DFT results

Task: estimate the r2SCAN+rVV10 result for a C atom (in C8H12HfNO2; bonded to H and 2 O) of the adsorbed product of the step O-Hf(C5H5)(NMe2)2* + HCOOH → O-Hf(C5H5)(NMe2)(O2CH)* + HNMe2 (earlier: HfCp(NMe2)3 binds at O-H and loses NMe2 as HNMe2) on α-cristobalite SiO₂(101) with 4.9 Q³ silanols/nm² (at a coverage of 0.61/nm²) (remark: the product may have lower forms).
Answer: d(C–H) 1.10 Å, minimum C–O bond length 1.26 Å, largest bonded C–O distance 1.27 Å and vertical distance above the highest heavy atom of the adsorbate-free surface 2.3 Å